Compound  Space group  Functional  Result
TaW6Mo5  Immm  r2SCAN  Drude plasma frequency 6.06 eV; RMS Fermi velocity 7.40 ×10⁵ m/s; ρ_0 × λ 10.7 ×10⁻¹⁶ Ω m²; lowest Drude plasma frequency 5.77 eV; maximum Drude plasma frequency 6.31 eV; resistivity–mean free path product along the best axis 10.2 ×10⁻¹⁶ Ω m²
SrAu6Ga2  C2/m, no. 12  r2SCAN  Drude plasma frequency 5.31 eV; RMS Fermi velocity 8.66 ×10⁵ m/s; ρ_0 × λ 16.1 ×10⁻¹⁶ Ω m²; lowest Drude plasma frequency 4.81 eV; maximum Drude plasma frequency 5.94 eV; resistivity–mean free path product along the best axis 13.4 ×10⁻¹⁶ Ω m²
Sc6As3TeS2  C2/m  r2SCAN  Drude plasma frequency 3.75 eV; RMS Fermi velocity 5.28 ×10⁵ m/s; ρ_0 × λ 19.3 ×10⁻¹⁶ Ω m²; lowest Drude plasma frequency 3.15 eV; maximum Drude plasma frequency 4.23 eV; resistivity–mean free path product along the best axis 16.0 ×10⁻¹⁶ Ω m²
Ba2LaHfO6  C2/m  r2SCAN  Drude plasma frequency 1.78 eV; RMS Fermi velocity 1.78 ×10⁵ m/s; ρ_0 × λ 30.0 ×10⁻¹⁶ Ω m²; lowest Drude plasma frequency 1.62 eV; maximum Drude plasma frequency 1.96 eV; resistivity–mean free path product along the best axis 25.8 ×10⁻¹⁶ Ω m²
AgAl  Pmmn, no. 59  r2SCAN  Drude plasma frequency 6.64 eV; RMS Fermi velocity 11.4 ×10⁵ m/s; ρ_0 × λ 13.3 ×10⁻¹⁶ Ω m²; lowest Drude plasma frequency 5.99 eV; maximum Drude plasma frequency 7.07 eV; resistivity–mean free path product along the best axis 12.0 ×10⁻¹⁶ Ω m²
TaVFe4  F-43m, no. 216  r2SCAN  Drude plasma frequency 3.12 eV; RMS Fermi velocity 2.31 ×10⁵ m/s; ρ_0 × λ 13.7 ×10⁻¹⁶ Ω m²; current spin polarisation P 43 %
MgCo5Al4  P4/mmm, no. 123  r2SCAN  Drude plasma frequency 3.28 eV; RMS Fermi velocity 4.63 ×10⁵ m/s; ρ_0 × λ 22.9 ×10⁻¹⁶ Ω m²; lowest Drude plasma frequency 2.80 eV; maximum Drude plasma frequency 3.49 eV; resistivity–mean free path product along the best axis 20.3 ×10⁻¹⁶ Ω m²
Sc4SbN2S  P-6m2  r2SCAN  Drude plasma frequency 3.83 eV; RMS Fermi velocity 4.00 ×10⁵ m/s; ρ_0 × λ 14.6 ×10⁻¹⁶ Ω m²; lowest Drude plasma frequency 1.76 eV; maximum Drude plasma frequency 4.52 eV; resistivity–mean free path product along the best axis 10.8 ×10⁻¹⁶ Ω m²
YZnAlGe2  P3m1, no. 156  r2SCAN  Drude plasma frequency 2.52 eV; RMS Fermi velocity 5.61 ×10⁵ m/s; ρ_0 × λ 48.0 ×10⁻¹⁶ Ω m²; lowest Drude plasma frequency 2.05 eV; maximum Drude plasma frequency 2.73 eV; resistivity–mean free path product along the best axis 39.8 ×10⁻¹⁶ Ω m²
Zr6MnGa2  P-62m, no. 189  r2SCAN  Drude plasma frequency 2.80 eV; RMS Fermi velocity 2.40 ×10⁵ m/s; ρ_0 × λ 17.5 ×10⁻¹⁶ Ω m²; lowest Drude plasma frequency 1.59 eV; maximum Drude plasma frequency 4.30 eV; resistivity–mean free path product along the best axis 8.36 ×10⁻¹⁶ Ω m²
Zr2PtGa2  P4/mbm  r2SCAN  Drude plasma frequency 2.27 eV; RMS Fermi velocity 3.11 ×10⁵ m/s; ρ_0 × λ 33.4 ×10⁻¹⁶ Ω m²; lowest Drude plasma frequency 1.97 eV; maximum Drude plasma frequency 2.77 eV; resistivity–mean free path product along the best axis 24.0 ×10⁻¹⁶ Ω m²
Sc4Ni2Rh  R-3m  r2SCAN  Drude plasma frequency 3.57 eV; RMS Fermi velocity 4.20 ×10⁵ m/s; ρ_0 × λ 17.0 ×10⁻¹⁶ Ω m²; lowest Drude plasma frequency 3.38 eV; maximum Drude plasma frequency 3.67 eV; resistivity–mean free path product along the best axis 16.2 ×10⁻¹⁶ Ω m²
CrTaO5  Pnma  r2SCAN+U  Drude plasma frequency 0.83 eV; RMS Fermi velocity 1.62 ×10⁵ m/s; ρ_0 × λ 125 ×10⁻¹⁶ Ω m²; lowest Drude plasma frequency 0.66 eV; maximum Drude plasma frequency 1.00 eV; resistivity–mean free path product along the best axis 85.4 ×10⁻¹⁶ Ω m²
Ti9Nb4Al11  Cmmm, no. 65  r2SCAN  Drude plasma frequency 2.73 eV; RMS Fermi velocity 3.04 ×10⁵ m/s; ρ_0 × λ 21.9 ×10⁻¹⁶ Ω m²; lowest Drude plasma frequency 2.25 eV; maximum Drude plasma frequency 3.30 eV; resistivity–mean free path product along the best axis 15.8 ×10⁻¹⁶ Ω m²
MgHf5Zn6  Immm, no. 71  r2SCAN  Drude plasma frequency 2.67 eV; RMS Fermi velocity 3.03 ×10⁵ m/s; ρ_0 × λ 22.7 ×10⁻¹⁶ Ω m²; lowest Drude plasma frequency 1.94 eV; maximum Drude plasma frequency 3.07 eV; resistivity–mean free path product along the best axis 17.6 ×10⁻¹⁶ Ω m²
Pd2Au7  P-31m  r2SCAN  Drude plasma frequency 7.17 eV; RMS Fermi velocity 10.5 ×10⁵ m/s; ρ_0 × λ 10.3 ×10⁻¹⁶ Ω m²; lowest Drude plasma frequency 7.10 eV; maximum Drude plasma frequency 7.21 eV; resistivity–mean free path product along the best axis 10.1 ×10⁻¹⁶ Ω m²
NbV4W  F-43m  r2SCAN  Drude plasma frequency 3.31 eV; RMS Fermi velocity 5.07 ×10⁵ m/s; ρ_0 × λ 23.7 ×10⁻¹⁶ Ω m²
Ba2Pt12Ga7  P-6, no. 174  r2SCAN  Drude plasma frequency 2.55 eV; RMS Fermi velocity 3.32 ×10⁵ m/s; ρ_0 × λ 26.9 ×10⁻¹⁶ Ω m²; lowest Drude plasma frequency 2.40 eV; maximum Drude plasma frequency 2.82 eV; resistivity–mean free path product along the best axis 22.9 ×10⁻¹⁶ Ω m²
Sr2CaPd7Pt2  R-3m  r2SCAN  Drude plasma frequency 2.68 eV; RMS Fermi velocity 2.42 ×10⁵ m/s; ρ_0 × λ 20.8 ×10⁻¹⁶ Ω m²; lowest Drude plasma frequency 2.43 eV; maximum Drude plasma frequency 2.80 eV; resistivity–mean free path product along the best axis 19.5 ×10⁻¹⁶ Ω m²
CeNiZn  P-62m, no. 189  r2SCAN  Drude plasma frequency 2.73 eV; RMS Fermi velocity 2.21 ×10⁵ m/s; ρ_0 × λ 16.5 ×10⁻¹⁶ Ω m²; lowest Drude plasma frequency 2.25 eV; maximum Drude plasma frequency 3.50 eV; resistivity–mean free path product along the best axis 9.67 ×10⁻¹⁶ Ω m²
PdSc6S4  Cmcm, no. 63  r2SCAN  Drude plasma frequency 2.50 eV; RMS Fermi velocity 3.00 ×10⁵ m/s; ρ_0 × λ 25.8 ×10⁻¹⁶ Ω m²; lowest Drude plasma frequency 1.88 eV; maximum Drude plasma frequency 3.12 eV; resistivity–mean free path product along the best axis 18.1 ×10⁻¹⁶ Ω m²
Ru2In2Ga  P4/mbm, no. 127  r2SCAN  Drude plasma frequency 3.87 eV; RMS Fermi velocity 4.91 ×10⁵ m/s; ρ_0 × λ 18.7 ×10⁻¹⁶ Ω m²; lowest Drude plasma frequency 2.15 eV; maximum Drude plasma frequency 5.97 eV; resistivity–mean free path product along the best axis 7.77 ×10⁻¹⁶ Ω m²
Pt5SiBi  P4/mmm, no. 123  r2SCAN  Drude plasma frequency 3.39 eV; RMS Fermi velocity 3.82 ×10⁵ m/s; ρ_0 × λ 17.7 ×10⁻¹⁶ Ω m²; lowest Drude plasma frequency 3.34 eV; maximum Drude plasma frequency 3.42 eV; resistivity–mean free path product along the best axis 17.7 ×10⁻¹⁶ Ω m²
Hf2Sb3Te  Cm, no. 8  r2SCAN+rVV10  Drude plasma frequency 2.97 eV; RMS Fermi velocity 4.65 ×10⁵ m/s; ρ_0 × λ 27.4 ×10⁻¹⁶ Ω m²; lowest Drude plasma frequency 2.46 eV; maximum Drude plasma frequency 3.35 eV; resistivity–mean free path product along the best axis 21.3 ×10⁻¹⁶ Ω m²